First-principles data

r2SCAN and HSE06 run on ScGd3O6 (space group No. 36) finished: wavenumber of the highest-lying longitudinal polar phonon = 683 cm⁻¹